anatase TiO2 with 1 Sr for Ti and 2 interstitial H in 8 formula units, lowest arrangement found, stress-free, space group P2
functional: DFT-PBEsol
remark: not checked against measurements
calculated band gap: 2.1 eV

scandium and niobium co-doped ZrO2, antipolar orthorhombic phase (Pbca), at 6.25% and 6.25% of cation sites, respectively, zero stress, one Zr28Sc2Nb2O64 special quasirandom structure (SQS)
functional: DFT (LDA)
remark: not checked against measurements
calculated band gap (counting any defect levels): 3.2 eV

4H hexagonal CaZrO3, stress-free, space group P31c
functional: HSE06 on r2SCAN+rVV10 geometries
remark: not checked against measurements; the 4H hexagonal cell's phonons weren't tested
calculated band gap: 5.6 eV

wurtzite Ga0.75Sc0.25N with Al on 33.3% of the cation sites, stress-free, one quasi-random Ga20Al16Sc12N48 cell, uniform polarization reversal through the layered hexagonal structure
functional: HSE06 on r2SCAN+rVV10 geometries
calculated band gap (at the transition state): 3.3 eV

monoclinic HfO2, space group P21/c, with Al on 6.25% and V on 6.25% of cation sites, zero stress, one Hf28Al2V2O64 special quasirandom structure (SQS)
functional: DFT-HSE06
remark: not checked against measurements
calculated band gap (counting any defect levels): 3.5 eV

F-substituted anatase TiO2 with 4 F on the O sublattice and 1 vacancy on the Ti sublattice per 16 f.u., energetically preferred among sampled configurations, mechanically free, C2 structure
functional: DD-PBE0 on r2SCAN+rVV10 geometries
remark: not checked against measurements
calculated band gap: 3.7 eV

wurtzite Al0.67Sc0.33N with Hf on 18.8% of the cation sites and compensating vacancies on 6.25% of the cation sites, stress-free, one quasi-random Al20Sc16Hf9N48 cell
functional: DFT-r2SCAN
remark: the same calculation in HSE06 missed its lab check
calculated band gap (counting any defect levels): 2.2 eV

wurtzite Zn0.67Mg0.33O with Be on 8.33% of the cation sites, stress-free, one quasi-random Zn28Mg16Be4O48 cell, uniform polarization reversal through the layered hexagonal structure
functional: HSE06 on r2SCAN+rVV10 geometries
calculated band gap (at the transition state): 3.4 eV